r2SCAN + transition-state theory with a kT/h prefactor predicts that near-interface oxygen vacancy in a-HfO2/a-In3GaZn2O8 (6.4 Å into the amorphous In3GaZn2O8 from interface 1, total charge +1, reaction: H in the O vacancy → the vacancy + H on a nearby anion) (remark: one path at one site in one model; not checked against measurements) has a log10 of the zero-point-corrected forward rate per second (at 125 °C) of -3.0, a log10 of the zero-point-corrected forward rate per second (at 400 °C) of 3.7, a log10 of the zero-point-corrected reverse rate per second (at 125 °C) of 8.1 and a log10 of the zero-point-corrected reverse rate per second (at 400 °C) of 10.3. transition-state theory on rev-vdW-DF2//r2SCAN+rVV10 predicts that the reaction Mo(PhEt)2 → C16H19Mo* + H* (by C-H scission, on the surface's metal atoms; Mo(PhEt)2 = bis(ethylbenzene)molybdenum) at a full inhibitor layer of aniline (bound by aniline → C6H6N* + ½ H2; 4.5 per nm²), less one molecule per cell, on TiN (100), bare (surface cell area 1.78 nm², p = 10 Pa) (remark: not checked against measurements; a structure isn't fully relaxed; assumes that the H is carried off; other bonds change too; with estimated vibrations) has a log10 of the net rate per site in s⁻¹, ignoring competing reactions (150 °C) of -12.9, a log10 of the net rate per site in s⁻¹, ignoring competing reactions (250 °C) of -10.8 and a log10 of the net rate per site in s⁻¹, ignoring competing reactions (350 °C) of -9.3. scalar-relativistic MP2 gives a neutral Cu atom interacting with a neutral W atom in vacuum (zero of energy at infinitely separated atoms, lowest electronic state obtained) (remark: not checked against measurements; lacks spin-orbit coupling, which matters here; less sure, as one determinant describes the pair poorly) an interaction energy (1 Å apart) of 144.8 eV and an interaction energy (1.8 Å apart) of 1.903 eV. rev-vdW-DF2//r2SCAN+rVV10 predicts that Si(OEt)4 adsorbed on a free monolayer of h-BN (undissociated, 0.74 molecules/nm²) (remark: not checked against measurements) has an adsorption energy (negative if bound) of -0.66 eV. DFT (r2SCAN) gives an In atom (bonded to 5 O; to 4 O without the defect; 3.44 Å from the defect) at interstitial H (charge +1; as a hydroxyl; nearest metals In at 2.5 Å, Zn at 2.5 Å, Zn at 2.5 Å, Ga at 2.7 Å and Ga at 3.0 Å) in amorphous In-Ga-Zn oxide (In:Ga:Zn = 3:1:2) (remark: not checked against measurements; a learned potential made the glass; without the cell's charged background, about 0.2 eV higher per unit of positive charge; with the core hole its sign may differ) an initial-state In 1s binding-energy shift (relative to its element's mean in the defect-free film) of -0.31 eV and an initial-state In 1s binding-energy shift (relative to the same atom without the defect) of -0.10 eV. r2SCAN + SOC gives lanthanum copper silicide (LaCuSi) (P6_3/mmc, no. 194) (structure optimized with r2SCAN) a mean Fermi velocity of 4.42 ×10⁵ m/s. transition-state theory on optB88-vdW//r2SCAN+rVV10 (no better than guessing on published processes) gives the initial uptake of HfCl4 after the inhibitor trimethylamine (100 Pa; a full layer wherever it stays) on pristine Ru(0001) compared to a-HfO2 with a surface OH density of 6.7 per nm² (P_prec = 10 Pa) (remark: r2SCAN+rVV10 missed its lab check on sticking probabilities; first steps on ideal surfaces, not a film's selectivity; one patch of a glass that a learned potential made; this approach missed its lab check on selectivity; uptake on HfO2 may be too high; uptake on Ru(0001) is rough) a log10 of the uptake rate on Ru(0001) over that on HfO2 (150 °C) of -1.0 and a log10 of the uptake rate on Ru(0001) over that on HfO2 (250 °C) of -1.9. scalar-relativistic CCSD(T) predicts that an isolated pair of neutral P and W atoms (lowest electronic state found, head-on collision, by centre-of-mass energy) (remark: not checked against measurements; lacks spin-orbit coupling, which matters here) has a distance of closest approach (at 1 eV) of 1.682 Å, a distance of closest approach (at 3 eV) of 1.628 Å, a distance of closest approach (at 10 eV) of 1.500 Å, a distance of closest approach (at 30 eV) of 1.304 Å and a distance of closest approach (at 300 eV) of 0.807 Å. r2SCAN+rVV10 predicts that one Rh atom on suspended single-layer 1H-MoS2 with two vertically aligned S vacancies, one per face (remark: this method missed its lab check) has a binding energy (at its deepest site, against the free atom, positive if bound) of 4.60 eV, an energy relative to the free atom (at the transition state for passing through) of -1.80 eV, an energy relative to bulk Rh (at its deepest site) of 1.19 eV, an energy relative to bulk Rh (at the transition state for passing through) of 3.98 eV, an energy relative to an adatom on the pristine sheet (at its deepest site) of -1.62 eV and an energy relative to an adatom on the pristine sheet (at the transition state for passing through) of 1.18 eV. harmonic transition-state theory on rev-vdW-DF2 gives SiF2N(CH3)2* ⟶ SiFN(CH3)2* + F* at the Si-terminated (011) facet of PtSi (lattice constants b < a < c) (remark: this method missed its lab check on barriers) a log10 of the forward rate constant in s⁻¹ (200 °C) of 3.4, a log10 of the forward rate constant in s⁻¹ (300 °C) of 5.1, a log10 of the forward rate constant in s⁻¹ (400 °C) of 6.3 and a log10 of the backward rate constant in s⁻¹ (300 °C, per site at unit coverages) of 4.2. ωB97M-V//ωB97X-D3(BJ) predicts that the gas-phase dissociation TaF5(NHMe2)⁻ → TaF4(NHMe2) + F⁻ (remark: not checked against measurements) has a dissociation energy at 0 K of 3.43 eV. LC-ωPBE-D3(BJ)/SMD//B3LYP-D4 gives the H2O + SiHCl(SiH3)2 reaction yielding HCl + SiH(OH)(SiH3)2 in water (1 molar in pure water, molecules treated as undissociated, explicit solvent omitted) (remark: checked against only a few measurements) a Gibbs energy of reaction at 25 °C of 17.7 kJ/mol.